Calculated properties

Lu2PtCO2 [Immm] by r2SCAN+rVV10 => mass per unit volume 11.46 g/cm3, decomposition energy (negative if stable) 196 meV per atom, E_coh 7.12 eV/atom, density of states at the Fermi level 0.13 per eV per atom